[transition-state theory on rev-vdW-DF2//r2SCAN+rVV10] β-Si3N4(0001) with 6.0 NH2 and 6.0 NH per nm², reaction N-H* + Hf(NEt2)4 → N-Hf(NEt2)3* + HNEt2 (first ligand exchange), 1.50 nm² cell (remark: r2SCAN+rVV10 missed its lab check on barriers): lg(k/s⁻¹), adsorbed state → TS, at 100 °C = -3.1, lg(k/s⁻¹), adsorbed state → TS, at 200 °C = 0.2, lg(k/s⁻¹), adsorbed state → TS, at 300 °C = 2.4, lg(k/s⁻¹), adsorbed state → TS, at 400 °C = 3.9
[hybrid DFT (HSE06)] zincite (zinc monoxide), C atom occupying an O lattice site, charge 0, spin 1, about C1 symmetry, nucleus: O with 4 Zn at 1.97 to 2.00 Å, 3.18 Å from the atom with the most spin, mean of 2 alike: isotropic ¹⁷O HFCC = -10.6 MHz, A_dip(¹⁷O) (A∥ = A_iso + 2A_dip) = -3.53 MHz, Voronoi atomic spin population ρ = 0.042 electrons, spin-up minus spin-down s occupation in the atom's PAW sphere = 0.003 electrons, local p-channel spin population (PAW-sphere projection) = 0.035 electrons
[B2GP-PLYP-D3(BJ)//ωB97X-D3(BJ)] gaseous Y(EtCp)3, name: tris(ethylcyclopentadienyl)yttrium (remark: not checked against measurements; more diffuse functions might bind the anion more): adiabatic electron affinity (EA_a) = 0.24 eV, vertical detachment energy of the anion = 0.20 eV
[PBE0-D3(BJ)//ωB97X-D3(BJ)] the gas-phase addition WOCl4 + HI → W(OH)Cl4I (remark: not checked against measurements): enthalpy of the singlet transition state relative to the separated reactants at 298 K = 81.9 kJ/mol